DFT results

orthorhombic BiTaO4, neutral missing Ta atom, Ta-rich growth conditions by r²SCAN → defect formation enthalpy ΔHf 15.32 eV
Fe3 Ir13 (Amm2, no. 38), neutral missing Fe atom, Fe-rich growth conditions by r²SCAN → defect formation enthalpy ΔHf 2.18 eV
Hf2 N3 Sr1 (P-3m1, no. 164), neutral missing N atom, N-rich growth conditions by r²SCAN → defect formation enthalpy ΔHf 3.98 eV
CdAlBO4 (Pnma), neutral B vacancy, B-rich by r2SCAN+rVV10 → defect formation enthalpy ΔHf 9.69 eV
La3BiO7 (Cmcm), neutral Bi vacancy, Bi-rich by r²SCAN → defect formation enthalpy ΔHf 7.91 eV
Ag1 Cu1 Hg1 Sn1 Te4 (I-4, no. 82), neutral missing Te atom, Te-rich growth conditions by r²SCAN → defect formation enthalpy ΔHf 1.38 eV
V2WO6 (P42/mnm), neutral O vacancy, O-rich by r²SCAN → defect formation enthalpy ΔHf 5.09 eV
chalcopyrite CuGaTe2 (I-42d, no. 122), neutral missing Cu atom, Cu-rich growth conditions by r2SCAN+rVV10 → defect formation enthalpy ΔHf 0.11 eV
Ge2 Pt3 (Pnma, no. 62), neutral missing Pt atom, Pt-rich growth conditions by r²SCAN → defect formation enthalpy ΔHf 0.78 eV
Ag1 Ca1 Sr2 (Pnma, no. 62), neutral missing Sr atom, Sr-rich growth conditions by r²SCAN → defect formation enthalpy ΔHf 1.23 eV
As1 Ga3 Se1 Te2 (Cm, no. 8), neutral missing Se atom, Se-rich growth conditions by r2SCAN+rVV10 → defect formation enthalpy ΔHf 1.88 eV
Br3 Ca3 Sb1 (Pm-3m, no. 221), neutral missing Br atom, Br-rich growth conditions by r2SCAN+rVV10 → defect formation enthalpy ΔHf 4.39 eV
Mn1 O3 Si1 (C2/c, no. 15), neutral missing O atom, O-rich growth conditions by r²SCAN → defect formation enthalpy ΔHf 5.51 eV
B2 MnNi, neutral missing Ni atom, Ni-rich growth conditions by r²SCAN → defect formation enthalpy ΔHf 1.10 eV
Ag1 Bi1 Na1 (P-6m2, no. 187), neutral missing Bi atom, Bi-rich growth conditions by r2SCAN+rVV10 → defect formation enthalpy ΔHf 1.74 eV
Rb2 Sn2 Te3 (P2_1/c, no. 14), neutral missing Sn atom, Sn-rich growth conditions by r2SCAN+rVV10 → defect formation enthalpy ΔHf 0.86 eV